Sb2Se2S (space group R-3m)
functional: a fit to the RPA's screening (on r²SCAN's bands)
inverse screening radius: 1.21 Å⁻¹

hexagonal BaSn3O4 (space group P-62c, no. 190)
functional: a search for surface states (r²SCAN)
calculated energy depth to which empty surface states extend into the bandgap: 0.00 eV
calculated energy by which filled surface states extend into the bandgap: 0.00 eV
calculated combined extension of occupied and unoccupied surface states into the gap: 0.00 eV

tetragonal Ra3GeO5 (space group I4/mcm, no. 140)
functional: r²SCAN
enthalpy of formation: -2.61 eV atom⁻¹

monoclinic RbSbSe2 (space group C2/c, no. 15)
functional: r²SCAN+rVV10
mean atomic volume: 35.4 Å³ per atom

monoclinic gadolinium tungstate
functional: HSE06
calculated smallest direct band-gap energy E_g,dir: 5.29 eV

ordered inverse spinel dizinc stannate (space group P4122, no. 91)
functional: HSE06
calculated band-gap energy: 3.24 eV

In17RuSe27 (space group P1)
functional: r²SCAN+rVV10
elastic shear modulus: 13 GPa
Young modulus: 35 GPa

cubic Zr4Sb3 (110) (space group I-43d, no. 220)
functional: r²SCAN
vacuum work function: 3.22 eV